First-principles data

DFT (PBEsol) predicts that Cr on Zn's site in wurtzite ZnO in P63mc (charge +2, 2 unpaired electrons) has a minimum principal value of the onsite force-constant tensor Φ<sub>ii</sub> of the chromium atom of 24.9 eV/Å², a middle eigenvalue of the on-site force-constant matrix of Cr of 26.8 eV/Å² and a largest eigenvalue of the on-site force-constant matrix of Cr of 26.8 eV/Å². DFT (PBEsol) gives a Cr-on-Ga substitution in beta-Ga<sub>2</sub>O<sub>3</sub> in #12 (Ga octahedral site, q=+1, 2 unpaired spins) (remark: its small supercell probably lowers the symmetry; sensitive to a small gap between the defect's levels) a minimum principal value of the onsite force-constant tensor Φ<sub>ii</sub> of the chromium atom of 21.6 eV/Å², a middle eigenvalue of the on-site force-constant matrix of Cr of 22.9 eV/Å² and a largest eigenvalue of the on-site force-constant matrix of Cr of 25.1 eV/Å².